Calculated properties

clean Si(001)-(2×1) with rebonded SB steps, reaction SiH3Cl(g) → SiH2Cl* + H* (dissociative adsorption) at two neighbouring rebonded atoms at a step's foot (bare Si and bare Si), 4.73 nm² surface cell; transition-state theory on r²SCAN+rVV10 (remark: this method missed its lab check on barriers; the steps were kept buckled, though a level form with spins is lower in some methods); log10 of the rate constant of crossing the barrier in s⁻¹ (from the adsorbed state, 800 °C) 11.3; log10 of the rate constant of crossing the barrier in s⁻¹ (from the adsorbed state, 1000 °C) 11.4
product complex of the gas-phase protolysis Rh(CH2CHCHCH2)Cp + N2H4 → Rh(CH2CHCHCH2)(NH2NH) + CpH, S = 0; r²SCAN-D4//ωB97X-D3(BJ) (remark: not checked against measurements); enthalpy at 298 K relative to the separated reactants 62.2 kJ/mol